Computed values

Formula; System; Theory; Remark; Result
polar orthorhombic (Pca21) HfO2 with Sr on 6.25% of the cation sites and compensating vacancies on 3.12% of the O sites; (001) epitaxial film, +2% biaxial strain, alloy modeled by one Hf30Sr2O62 SQS; PBEsol; not checked against measurements; "mean strain-clamped static permittivity, electronic plus ionic 25.3; out-of-plane static relative permittivity of the film, strain-clamped 26.0; ε∞ (mean) 5.00; εaa(0) at fixed strain, a being the long axis 22.8; clamped static relative permittivity along b 27.2; εcc(0) at fixed strain, c being the polar axis 26.0"
polar orthorhombic (Pca21) HfO2 with Sc on 6.25% of the cation sites and compensating vacancies on 1.56% of the O sites; (001) epitaxial film, +1% biaxial strain, alloy modeled by one Hf30Sc2O63 SQS; LDA; not checked against measurements; "mean strain-clamped static permittivity, electronic plus ionic 21.8; out-of-plane static relative permittivity of the film, strain-clamped 21.9; ε∞ (mean) 5.12; εaa(0) at fixed strain, a being the long axis 19.5; clamped static relative permittivity along b 24.0; εcc(0) at fixed strain, c being the polar axis 21.9"
Hf0.5Zr0.5O2 in the tetragonal P42/nmc phase with 6.25% germanium substitution on the cation sublattice; lattice-matched to the polar phase's (001) plane under +2% biaxial strain, own minimum-energy orientation, cation disorder from a single Hf15Zr15Ge2O64 SQS; r2SCAN; "the same calculation in r2SCAN+rVV10 missed its lab check; the tetragonal cell is distorted, and is tetragonal only on average"; "mean strain-clamped static permittivity, electronic plus ionic 21.0; static permittivity normal to the film at fixed strain, with its fourfold axis in the film's plane 23.9; lowest eigenvalue of the clamped static dielectric tensor 16.6; intermediate principal low-frequency dielectric constant at constant strain, ionic plus electronic 22.4; maximum principal value of the clamped static dielectric tensor (constant strain) 24.1"
polar orthorhombic (Pca21) HfO2 with Mg on 6.25% of the cation sites and compensating vacancies on 3.12% of the O sites; zero stress, one Hf30Mg2O62 special quasirandom structure (SQS); PBEsol; -; "mean strain-clamped static permittivity, electronic plus ionic 21.9; εaa(0) at fixed strain, a being the long axis 19.4; clamped static relative permittivity along b 23.1; εcc(0) at fixed strain, c being the polar axis 23.2"
tetragonal (P42/nmc) Hf0.5Zr0.5O2 with Gd on 12.5% of the cation sites, Ti on 6.25% of the cation sites and compensating vacancies on 3.12% of the O sites; stress-free, one quasi-random Hf13Zr13Gd4Ti2O62 cell; r2SCAN+rVV10; "this method missed its lab check; the tetragonal cell is distorted, and is tetragonal only on average"; "mean strain-clamped static permittivity, electronic plus ionic 33.2; lowest eigenvalue of the clamped static dielectric tensor 21.7; intermediate principal low-frequency dielectric constant at constant strain, ionic plus electronic 38.1; maximum principal value of the clamped static dielectric tensor (constant strain) 39.8"
monoclinic (P21/c) HfO2 with Ce on 9.38% of the cation sites; stress-free, one quasi-random Hf29Ce3O64 cell; HSE06; -; "mean strain-clamped static permittivity, electronic plus ionic 18.3; lowest eigenvalue of the clamped static dielectric tensor 15.7; intermediate principal low-frequency dielectric constant at constant strain, ionic plus electronic 18.6; maximum principal value of the clamped static dielectric tensor (constant strain) 20.5"
polar orthorhombic (Pca21) HfO2 with Er on 18.8% of the cation sites and compensating vacancies on 4.69% of the O sites; zero stress, one Hf26Er6O61 special quasirandom structure (SQS); r2SCAN; "the polar phase is strongly distorted; linear only in small fields"; "mean strain-clamped static permittivity, electronic plus ionic 24.8; εaa(0) at fixed strain, a being the long axis 21.0; clamped static relative permittivity along b 24.3; εcc(0) at fixed strain, c being the polar axis 29.1"
m-HfO2 (P21/c) with Si on 12.5% of cation sites, dopants filling adjacent cation planes in turn normal to the polar-phase b axis; fully relaxed Hf28Si4O64 supercell; HSE06; the monoclinic phase is strongly distorted; "mean strain-clamped static permittivity, electronic plus ionic 17.3; lowest eigenvalue of the clamped static dielectric tensor 14.7; intermediate principal low-frequency dielectric constant at constant strain, ionic plus electronic 17.3; maximum principal value of the clamped static dielectric tensor (constant strain) 19.8"
ZrO2:Al (Pca2₁, Al on 12.5% of cation sites, 3.12% of O sites vacant for charge balance), dopants filling adjacent (010) cation planes in turn; fully relaxed Zr28Al4O62 supercell; r2SCAN; "the polar phase is strongly distorted; linear only in small fields"; "mean strain-clamped static permittivity, electronic plus ionic 31.6; εaa(0) at fixed strain, a being the long axis 20.7; clamped static relative permittivity along b 28.9; εcc(0) at fixed strain, c being the polar axis 45.1"
monoclinic (P21/c) ZrO2 with S on 6.25% of the anion sites; stress-free, Zr32O60S4 cell; r2SCAN; -; "mean strain-clamped static permittivity, electronic plus ionic 22.9; lowest eigenvalue of the clamped static dielectric tensor 19.1; intermediate principal low-frequency dielectric constant at constant strain, ionic plus electronic 23.9; maximum principal value of the clamped static dielectric tensor (constant strain) 25.8"
tetragonal (P42/nmc) ZrO2 with Tm on 12.5% of the cation sites and compensating vacancies on 3.12% of the O sites; stress-free, one quasi-random Zr28Tm4O62 cell; LDA; the same calculation in r2SCAN+rVV10 missed its lab check; "mean strain-clamped static permittivity, electronic plus ionic 32.8; lowest eigenvalue of the clamped static dielectric tensor 27.2; intermediate principal low-frequency dielectric constant at constant strain, ionic plus electronic 34.0; maximum principal value of the clamped static dielectric tensor (constant strain) 37.3"
HfO2 in the tetragonal P42/nmc structure with Be replacing 9.38% of the cations, charge-balanced by vacancies on 4.69% of the O sites; zero stress, one Hf29Be3O61 special quasirandom structure (SQS); HSE06; "the same calculation in r2SCAN+rVV10 missed its lab check; the tetragonal cell is distorted, and is tetragonal only on average"; "mean strain-clamped static permittivity, electronic plus ionic 26.9; lowest eigenvalue of the clamped static dielectric tensor 19.2; intermediate principal low-frequency dielectric constant at constant strain, ionic plus electronic 23.0; maximum principal value of the clamped static dielectric tensor (constant strain) 38.5"
rutile TiO2; (110) film strained 50% of the way to the lattice of SnO2, space group Ima2, the ideal rutile cell's axes a ≤ b, single domain at 0 K and fixed strain; LDA; "the same calculation in r2SCAN+rVV10 missed its lab check; the cell is polar, so this may be a frozen ferroelectric's response; its symmetry isn't settled; undoped rutile TiO2 comes out much too soft"; "mean zero-frequency dielectric permittivity ε(0) 180; zero-frequency dielectric constant for E ⊥ film plane 64.9; static dielectric constant ε0 in the a direction 154; static dielectric constant along b 154; c-axis static dielectric constant 231"
P21/c-phase HfO2 with 6.25% of the cation sites taken by Al and 3.12% of the anion sites taken by F; zero stress, one Hf30Al2O62F2 special quasirandom structure (SQS); r2SCAN; -; "mean strain-clamped static permittivity, electronic plus ionic 17.7; lowest eigenvalue of the clamped static dielectric tensor 14.6; intermediate principal low-frequency dielectric constant at constant strain, ionic plus electronic 18.6; maximum principal value of the clamped static dielectric tensor (constant strain) 19.9"
Ruddlesden-Popper phase Ba3Ti2O7; (001) epilayer, in-plane strain -2%, space group I4/mmm, Ruddlesden-Popper prototype axes a ≤ b, monodomain, strain clamped, T = 0 K; r2SCAN+rVV10 with PBEsol's Born charges and ε∞; this method missed its lab check; "mean zero-frequency dielectric permittivity ε(0) 206; zero-frequency dielectric constant for E ⊥ film plane 34.9; static dielectric constant ε0 in the a direction 291; static dielectric constant along b 291; c-axis static dielectric constant 34.9"
monoclinic (P21/c) HfO2 with Ti on 6.25% of the cation sites; clamped to the polar phase's (111) plane at -3% biaxial strain, in its own lowest orientation, one quasi-random Hf30Ti2O64 cell; PBEsol; "not checked against measurements; the monoclinic phase is strongly distorted"; "mean strain-clamped static permittivity, electronic plus ionic 22.6; static permittivity normal to the film at fixed strain, with its long axis at about 55° to the film's normal, its twofold axis at about 55° to the film's normal and the normal within its acute angle 21.4; ε∞ (mean) 5.07; lowest eigenvalue of the clamped static dielectric tensor 15.6; intermediate principal low-frequency dielectric constant at constant strain, ionic plus electronic 20.8; maximum principal value of the clamped static dielectric tensor (constant strain) 31.3"